Calculated properties

r²SCAN run on orthorhombic TaW3 (space group Cmmm, #65) finished: real permittivity ε′ at 633 nm = -3.0, dielectric loss factor ε″ at 633 nm wavelength = 25
r²SCAN run on monoclinic Ba2ZnSn (space group P2_1/m, #11) finished: real permittivity ε′ at 633 nm = 2.9, dielectric loss factor ε″ at 633 nm wavelength = 13
r²SCAN run on Ni3Ir (space group Cmmm) finished: real permittivity ε′ at 633 nm = -13, dielectric loss factor ε″ at 633 nm wavelength = 28
r²SCAN run on tetragonal BaPd2SnP (space group P4/nmm, #129) finished: real permittivity ε′ at 633 nm = -7.5, dielectric loss factor ε″ at 633 nm wavelength = 11
r²SCAN run on YCoCuGe2 (space group I-4m2) finished: real permittivity ε′ at 633 nm = -0.95, dielectric loss factor ε″ at 633 nm wavelength = 17
r²SCAN run on orthorhombic Sr3Ag2Zn9 (space group Immm, #71) finished: real permittivity ε′ at 633 nm = -14, dielectric loss factor ε″ at 633 nm wavelength = 14
r²SCAN run on orthorhombic MgRh3Sn2 (space group Cmmm, #65) finished: real permittivity ε′ at 633 nm = 2.3, dielectric loss factor ε″ at 633 nm wavelength = 14
r²SCAN run on tetragonal Sr2LaPd4Sn3 (space group P-4m2, #115) finished: real permittivity ε′ at 633 nm = -3.2, dielectric loss factor ε″ at 633 nm wavelength = 9.7
r²SCAN run on hexagonal HfNiCuAl (space group P-6m2, #187) finished: real permittivity ε′ at 633 nm = 8.3, dielectric loss factor ε″ at 633 nm wavelength = 16
r²SCAN run on rhombohedral Sc4Ir2PdZn (space group R-3m, #166) finished: real permittivity ε′ at 633 nm = -2.5, dielectric loss factor ε″ at 633 nm wavelength = 11
r²SCAN run on orthorhombic BaZr2S4 (space group Cmcm, #63) finished: real permittivity ε′ at 633 nm = 7.7, dielectric loss factor ε″ at 633 nm wavelength = 6.9
r²SCAN run on hexagonal TiNbIn (space group P6_3/mmc, #194) finished: real permittivity ε′ at 633 nm = 1.4, dielectric loss factor ε″ at 633 nm wavelength = 26
r²SCAN run on Ti3PdC2 (space group P63/mmc) finished: real permittivity ε′ at 633 nm = 2.5, dielectric loss factor ε″ at 633 nm wavelength = 23
r2SCAN+rVV10 run on Ca6AuSb2 (space group P-62m) finished: real permittivity ε′ at 633 nm = -0.73, dielectric loss factor ε″ at 633 nm wavelength = 9.5
r²SCAN run on tetragonal Pd9AgSb2 (space group P4/mmm, #123) finished: real permittivity ε′ at 633 nm = -8.5, dielectric loss factor ε″ at 633 nm wavelength = 27
r²SCAN run on tetragonal Nb3Mo4 (space group I4/mmm, #139) finished: real permittivity ε′ at 633 nm = -3.0, dielectric loss factor ε″ at 633 nm wavelength = 28
r²SCAN run on monoclinic Ca3Cu3Al8 (space group C2/m, #12) finished: real permittivity ε′ at 633 nm = -6.4, dielectric loss factor ε″ at 633 nm wavelength = 26
r²SCAN run on orthorhombic SrNiIn2 (space group Cmcm, #63) finished: real permittivity ε′ at 633 nm = -8.9, dielectric loss factor ε″ at 633 nm wavelength = 14
r²SCAN run on Ca2MgCu4 (space group I4/mcm) finished: real permittivity ε′ at 633 nm = -8.2, dielectric loss factor ε″ at 633 nm wavelength = 9.4
r²SCAN run on La2RuInC (space group P4/mmm) finished: real permittivity ε′ at 633 nm = -5.5, dielectric loss factor ε″ at 633 nm wavelength = 18
r2SCAN+rVV10 run on orthorhombic SrInBi (space group Pnma, #62) finished: real permittivity ε′ at 633 nm = 12, dielectric loss factor ε″ at 633 nm wavelength = 17
r2SCAN+rVV10 run on Te3Se (space group P4/mmm) finished: real permittivity ε′ at 633 nm = -34, dielectric loss factor ε″ at 633 nm wavelength = 3.1
r²SCAN run on IrCu5Al6 (space group Immm) finished: real permittivity ε′ at 633 nm = -6.9, dielectric loss factor ε″ at 633 nm wavelength = 29
r²SCAN run on tetragonal ScNiIn2 (space group I4/mmm, #139) finished: real permittivity ε′ at 633 nm = -5.5, dielectric loss factor ε″ at 633 nm wavelength = 21